DFT results

F-terminated α-quartz SiO2(0001) (9.7 F/nm²), etch step (*O)SiF3 + *Si-F → *O-*Si + SiF4(g) (SiF4 leaving, with a neighbour's F; once the site has reacted with 1 HF), 1.44 nm² cell | HSE06-D3(BJ)//r2SCAN+rVV10 (remark: r2SCAN+rVV10 missed its lab check on desorption; a better way to the gas may need less) | desorption energy of the gaseous product 0.38 eV